Calculated properties

[PET-MAD-S 1.6 (machine-learned potential)] PbWO5 (space group Pc): modulus of rigidity (Hill average) = 49.82 GPa, aggregate Young's modulus Y (VRH) = 131.8 GPa